Calculated properties

Calculations on N-site B in Zr6CN (P-31c) (1 in 4) with r²SCAN yield a substitution energy of 3.6 eV.